SnC [P63mc], +2% biaxial strain in the (0001) plane by DFT-LDA -> mean electron effective mass 0.08 electron masses
S2 Te2 V1 W1 [P3m1] by rVV10 -> formation energy -0.5 eV per atom